substitutional La on the Mo site in freestanding 2H-MoTe$_2$ monolayer was studied in rev-vdW-DF2 (remark: such values missed their lab check), where its (0/+1) charge transition level above the VBM equals -0.13 eV, its (0/+1) charge transition level below the CBM equals 1.24 eV, its position of the +1/0 defect transition level relative to E$_{vac}$ equals -5.21 eV, its (-1/0) charge transition level above the VBM equals 0.51 eV, its (-1/0) charge transition level below the CBM equals 0.59 eV and its position of the 0/-1 defect transition level relative to E$_{vac}$ equals -4.57 eV.
Within ωB97M-V/SMD//B3LYP-D4, aqueous-phase scission of the scandium–oxygen bond in ScF$_2$(H$_2$O)-OSc(OH)$_2$(H$_2$O) (a molecular model for Sc$_2$O$_3$) by the F⁻ ion (3 further explicit waters, etchant at 1 mol/L, a path on which the metal first binds the new group) (remark: this method missed its lab check; includes the metal's uptake of water; the metal may hold too few waters; forms with a further bridge, which can be much lower, were left out) is found to have a ΔE$_{el}$(INT1, bond intact, new non-aqua ligand on the metal) vs. separated reactants of -185.2 kJ/mol, an electronic energy of the second transition state (2 hydrogen transfers) with respect to the isolated reactants of -124.3 kJ/mol, an electronic energy, with respect to the isolated reactants, of the second intermediate with the bond unbroken and a new group other than H2O bound to the metal centre of -154.6 kJ/mol and a TS3 electronic energy (Sc-O bond breaks, vs. free reactants) of -138.8 kJ/mol.
The Ta$_{Hf}$–S$_{O}$ center in monoclinic HfO$_2$ in P2$_1$/c, No. 14 (charge 0, spin 1/2, on the O site with 3 Hf at a mean 2.08 Å, about C1 symmetry, nucleus: Hf with 6 O at 2.04 to 2.34 Å and 1 S at 2.38 Å, 4.43 Å from the atom with the most spin) was studied in HSE06 (remark: hardly checked against measurements for such a metal; the isotropic part lacks core polarization), where its ¹⁷⁷Hf principal hyperfine coupling constant (smallest in magnitude) equals 19.9 MHz, its hafnium-177 hyperfine interaction tensor eigenvalue with the middle absolute value equals 20.2 MHz and its principal component of A(¹⁷⁷Hf) with the largest absolute value equals 23.4 MHz.
A Si atom (in SiH3; bonded to 3 H, and to O of the surface) of reacted SiH4 (split into SiH3 (on O) and H (on Zn)) on bare wurtzite ZnO(10$\bar{1}$0) surface (coverage 0.75 per nm²) was studied in PBEsol ΔSCF on r2SCAN+rVV10 geometries (remark: not checked against measurements; other products may be lower), where its silicon 2p3/2 core-electron binding energy shift (ΔCEBE) from Si bonded to 4 H in gaseous SiH$_4$ equals -0.53 eV.
Within harmonic transition-state theory on RPBE//rev-vdW-DF2, the reaction Si2Cl6* → 2 SiCl3* on Ni-terminated δ-Ni2Si(100) (axes b < a < c) precovered with 1.9 PF3 per nm² (1.05 nm² cell) (remark: close to its periodic image, so may depend on the cell's size; any barrier to entering the layer is left out; only an estimate, as no saddle converged) is found to have a log10(s$_r$) at 300 °C, with s$_r$ the reactive sticking coefficient without blocking by the layer of -24.9.
The recoil ejection of H from the surface of AlN(10$\bar{1}$0) fully terminated with F on the top Al atoms and H on the top N atoms, one per atom (kick along the outward normal to the H atom, which has 1 H-N bond to the surface and lies 0.64 Å below the highest atom, 0.93 nm² cell at 0 K) was studied in r²SCAN (remark: not checked against measurements), where its energy required to fully detach neutral H without re-optimisation of any atomic positions equals 5.18 eV.
SiCl$_2$F$_2$ adsorbed on a Si-terminated ZrSi$_2$(021) slab (axes c < a < b) was studied in r2SCAN+rVV10//rev-vdW-DF2 (remark: the same calculation in rev-vdW-DF2 missed its lab check), where its binding energy to the surface (negative if bound) equals -0.33 eV and its formation energy relative to HF(g), SiH$_4$(g), HCl(g) and H$_2$(g) equals -4.74 eV.
Within r²SCAN, F on O's site in amorphous Ga-Zn oxide (Ga:Zn = 5:1) (at an O site originally bonded to Ga at 1.79 Å, Ga at 1.88 Å, Ga at 1.91 Å, Fermi level at the conduction band minimum, against ½F2 and ½O2) (remark: a learned potential made the glass; not checked against measurements; one site in one model; it settled at another place or with other bonds) is found to have an E^f (q = +1) of 0.18 eV.
Within HSE06 (relaxed in HSE06), N on O's site in amorphous In-Ga-Zn oxide (In:Ga:Zn = 3:1:2) (at an O site originally bonded to Zn at 1.93 Å, In at 2.17 Å, Zn at 2.22 Å, In at 2.26 Å) (remark: a learned potential made the glass; not checked against measurements, and a related check on crystals missed; one site in one model; includes a lasting rearrangement of the glass) is found to have a (0/+1) charge transition level below the CBM of 0.43 eV, a (-1/+1) charge transition level above the VBM of 1.65 eV and a (0/+1) charge transition level above the VBM of 1.65 eV.
A Ga atom (bonded to 6 O; to 5 O without the defect; 2.49 Å from the defect) at interstitial H (charge -1; as a hydroxyl; nearest metals Zn at 2.2 Å, Zn at 2.3 Å, Ga at 2.4 Å, Ga at 2.5 Å and Zn at 2.6 Å) in non-crystalline Ga-Zn oxide of metal composition Ga:Zn = 1:1 was studied in LAK on r2SCAN geometries (remark: such values missed their lab check; a learned potential made the glass; metals trap two of the electrons; includes a lasting rearrangement of the glass), where its C_Q(⁷¹Ga) equals -17.9 MHz.
Within r²SCAN, tin impurity on silicon site at an intrinsic (vacancy-type) Frank partial dislocation in cubic Si in Fd$\bar{3}$m, No. 227 (Burgers vector 1/3⟨111⟩, line along ⟨110⟩, fault plane (111), core structure: 5/7 ring, with every atom fourfold, one defect per 15.4 Å of line) (remark: this method missed its lab check) is found to have a defect–dislocation interaction energy, attraction counted as positive, Fermi energy 0.15 eV above the valence band edge of 0.69 eV and a defect–dislocation interaction energy, attraction counted as positive, Fermi energy 0.54 eV above the valence band edge of 0.69 eV.
the reactant complex of the gas-phase insertion RuF5 + SiCl2 → Ru(SiCl2F)F4 (quartet) was studied in ωB97M-V//ωB97X-D3(BJ) (remark: not checked against measurements), where its ΔH_298 with respect to the isolated reactants equals -155.0 kJ/mol.
Within r2SCAN+rVV10, rhodium (100) surface, bare before adsorption, with 3.5 × 10¹⁴ Cl atoms/cm² adsorbed (1.15 nm² cell) (remark: its electronic state is in doubt) is found to have a n$_{bb}$,broken per simulation cell of 0.
the reaction SiH3CH3* → CH3* + SiH3* on Si-terminated Mo3Si(110) precovered with 7.4 Br per nm² (1.35 nm² cell) was studied in harmonic transition-state theory on r2SCAN+rVV10//rev-vdW-DF2 (remark: the same calculation in rev-vdW-DF2 missed its lab check on clean surfaces' barriers; the layer rearranges into a higher form than its reference, and a lower one may exist; an adsorbed state may be short-lived), where its lg(k$_{rev}$/s⁻¹) at 300 °C, site-normalised, unit coverages equals 12.4.
Within HSE06-D3(BJ)//r2SCAN+rVV10, the reaction PH3(g) → PH2* + H* (dissociative adsorption; PH2 goes to the Ga atom and H to the Sb atom) at two bonded surface atoms (bare Ga and bare Sb) on GaSb(110) surface without adsorbates (1.58 nm² cell) (remark: not checked against measurements) is found to have a ΔE$_{ads}$ before reaction (negative if bound) of -0.96 eV, a reaction energy ΔE, separated reactants → product of -0.16 eV and an energy of reaction from isolated reactants to product, at the best site identified of -0.56 eV.
Within DD-RSH-CAM, Li$_{i}$ in FeSi-type RuSi in P2$_1$3, No. 198 is found to have a nearest-neighbour distance d$_{NN}$ of Li (neighbour: Si), charge +1 of 2.03 Å and a nearest-neighbour distance d$_{NN}$ of Li (neighbour: Si), charge 0 of 2.04 Å.
Nb$_{Si}$ in zinc-blende SiGe in F$\bar{4}$3m, No. 216 (an ordered alloy, charge -1, spin 1, about Td symmetry, nucleus: Si with 4 Ge at 2.38 to 2.40 Å, 3.96 Å from the atom with the most spin, mean of 12 alike) was studied in HSE06 (remark: the isotropic part lacks core polarization), where its ²⁹Si isotropic hyperfine coupling constant equals -20.9 MHz and its anisotropic part b of the silicon-29 hyperfine interaction (where A∥ = a + 2b) equals -0.71 MHz.
Ni$_{Zr}$ in m-ZrO$_2$ (charge -1, spin 1/2, about C1 symmetry, nucleus: Ni with 6 O at 1.86 to 2.19 Å, part of the defect and with the most spin) was studied in HSE06 (remark: transition-metal guests' couplings missed their lab check; much of the isotropic part may be the PAW potential's error; the orbital term is left out, and may be large), where its isotropic ⁶¹Ni hyperfine interaction equals 35.7 MHz.
A C atom (bonded to 3 H and O) of intact adsorbed OCH3 on bare (111)-oriented copper surface (coverage 1.14 per nm²) was studied in r2SCAN ΔSCF on r2SCAN+rVV10 geometries (remark: not checked against measurements), where its C 1s BE shift from C with 4 bonded H neighbors in CH$_4$ vapor (WF of the adsorbate-free surface added) equals -0.17 eV, its C 1s binding-energy shift excluding final-state relaxation, with the pre-adsorption surface work function added (reference: C bonded to 4 H in gas-phase CH$_4$) equals 2.50 eV and its final-state (FS) term of the C 1s CLS (ref. C bound to 4 H in CH$_4$ gas, adsorbate-free surface WF added) equals -2.67 eV.
the reaction Ru(EtCp)(dmpd)* → Ru(CH3C(CH2)CHC(CH2)CH2)(EtCp)* + H* on Ru(10-15) precovered with 11.8 H per nm² (1.69 nm² cell, dmpd: 2,4-dimethylpentadienyl) was studied in harmonic transition-state theory on RPBE//rev-vdW-DF2 (remark: may be too fast, as any rise to the separated fragments isn't counted; the reactant is unbound in this method, so this means little), where its log10(k$_1$/s⁻¹), forward step, T = 200 °C equals 4.8, its log10(k$_1$/s⁻¹), forward step, T = 300 °C equals 6.2 and its log10(k$_1$/s⁻¹), forward step, T = 400 °C equals 7.2.
Within r²SCAN, a Zn atom (bonded to 5 O; 2.42 Å from the defect) at an O vacancy holding one H (charge -1; as H on metal; the missing O was bonded to 1 Ga and 3 Zn; nearest metals Zn at 1.7 Å, Ga at 1.9 Å, Zn at 1.9 Å, Zn at 2.0 Å and Zn at 3.5 Å) in non-crystalline Ga-Zn oxide of metal composition Ga:Zn = 1:2 (remark: such values missed their lab check; a learned potential made the glass; it may ionize in a larger cell; metals trap two of the electrons, and in HSE06 such forms are almost never as stable as charge +1) is found to have a QCC C_Q for Zn-67 of 15.3 MHz and a η (EFG) of 0.47.
Within rev-vdW-DF2, Co(CH3CH(CH3)NCHCNCH(CH3)CH3)(iPr-dad) adsorbed on Co/Si-terminated CoSi2(110) (iPr-dad: 1,4-diisopropyl-1,4-diazabutadiene) is found to have a q$_{Bader}$(ads) of -2.10 e, an adsorption-induced work function change at a coverage of one adsorbate per 1.62 nm² of -1.63 eV and a wavenumber of the stiffest harmonic adsorbate mode of 3066 cm^-1.
the reaction MoO(OH)Br2* → MoOBr2* + OH* on Si-terminated Mo5Si3(110) was studied in harmonic transition-state theory on r2SCAN+rVV10//rev-vdW-DF2 (remark: the same calculation in rev-vdW-DF2 missed its lab check on barriers), where its log10(k$_1$/s⁻¹), forward step, T = 200 °C equals 9.9, its log10(k$_1$/s⁻¹), forward step, T = 300 °C equals 10.6, its log10(k$_1$/s⁻¹), forward step, T = 400 °C equals 11.1 and its lg(k$_{rev}$/s⁻¹) at 300 °C, site-normalised, unit coverages equals 9.0.
Within ωB97M-V/SMD//B3LYP-D4 with 12 explicit outer waters, the solution-phase equilibrium [Cr(C$_4$H$_4$O$_6$)(H$_2$O)$_4$]⁺ ⇄ [Cr(C$_4$H$_3$O$_6$)(H$_2$O)$_3$] + H⁺ + H$_2$O (solvent: water) (ligand, in any protonation state: L-tartrate) (remark: this method missed its lab check; the method's mean absolute error on like measurements is 1.6 log units) is found to have a pKa value at 25 °C of 1.8 and a standard reaction Gibbs energy at 25 °C of 10.3 kJ/mol.